{"formula": "SrGe2O5", "sg": "No. 15", "case": "n-type conduction", "xc": "r2SCAN + spin-orbit coupling", "Seebeck coefficient at 900 K (doping 1e+18 per cm³) [μV/K]": -503, "Seebeck coefficient at 900 K (doping 1e+19 per cm³) [μV/K]": -308, "Seebeck coefficient at 900 K (doping 1e+20 per cm³) [μV/K]": -132}
{"formula": "GaIrS", "sg": "No. 31", "xc": "r²SCAN", "largest Pockels coefficient [pm/V]": 3.98, "largest n3r [pm/V]": 332, "largest n3r over the permittivity along the field [pm/V]": 13.3}